{"formula": "Ag3Pt4", "sg": "I4/mmm, no. 139", "xc": "GGA-PBEsol", "enthalpy of formation [eV per atom]": 0.02}
{"formula": "In2AlP2As", "sg": "Cm", "xc": "RPA@r²SCAN", "enthalpy of formation [eV per atom]": -0.45}
{"formula": "Mn6InGa3Al2", "sg": "Cm", "xc": "SevenNet-l3i5 (machine-learned potential)", "enthalpy of formation [eV per atom]": -0.13}
{"formula": "AsB5P2Sb2", "sg": "P1, no. 1", "case": "P1 order with 44% unlike pairs", "xc": "r²SCAN", "enthalpy of formation [eV per atom]": -0.02}
{"formula": "La6S2Sn3", "sg": "I4/mmm, no. 139", "xc": "HSE", "remark": "doubtful: it includes the strain energy of another functional's geometry", "enthalpy of formation [eV per atom]": -1.21}
{"formula": "Ba2NbO6Tl", "sg": "Fm-3m, no. 225", "xc": "revTPSS", "remark": "doubtful: it includes the strain energy of another functional's geometry", "enthalpy of formation [eV per atom]": -2.40}
{"formula": "Mg4SSeTe2", "sg": "P-4m2, no. 115", "xc": "r²SCAN", "remark": "doubtful: it includes the strain energy of another functional's geometry", "enthalpy of formation [eV per atom]": -1.28}
{"formula": "CoPu2", "sg": "P-62m, no. 189", "xc": "rVV10", "remark": "doubtful: it includes the strain energy of another functional's geometry", "enthalpy of formation [eV per atom]": -0.04}
{"formula": "Cd5HgS5Te", "sg": "P3m1, no. 156", "xc": "revTPSS", "remark": "doubtful: it includes the strain energy of another functional's geometry", "enthalpy of formation [eV per atom]": -0.43}
{"formula": "Ti2RuGe2", "sg": "P4/mbm", "xc": "PET-OMat-S (machine-learned potential)", "enthalpy of formation [eV per atom]": -0.57}
{"formula": "CaCdMg2Se4", "sg": "Fmmm, no. 69", "xc": "r²SCAN", "enthalpy of formation [eV per atom]": -1.42}
{"formula": "WCo4Ti5", "sg": "P4/mmm", "xc": "WC", "remark": "doubtful: it includes the strain energy of another functional's geometry", "enthalpy of formation [eV per atom]": -0.33}
{"formula": "Y2BiC2", "sg": "I4/mmm", "xc": "GGA-PBEsol", "enthalpy of formation [eV per atom]": 0.28}
{"formula": "AlMoRu", "sg": "P-6m2, no. 187", "xc": "DFT-LDA", "enthalpy of formation [eV per atom]": -0.15}
{"formula": "CGaV2 MAX phase", "xc": "r²SCAN", "enthalpy of formation [eV per atom]": -0.62}
{"formula": "Fe2TaTi5", "sg": "P-4m2, no. 115", "xc": "GGA-PBEsol", "enthalpy of formation [eV per atom]": -0.08}